DFT results

Within HSEsol, MgGeF6 (magnesium hexafluorogermanate) (P-31c) is found to have an optical absorption threshold at 10 per micron of 9.039 eV, a reflectance at 589 nm of 2.586 %, a n at 589 nm of 1.383, an optical extinction coefficient at a wavelength of 589 nm of 0.000, a n at 193 nm of 1.446 and an optical extinction coefficient at a wavelength of 193 nm of 0.000.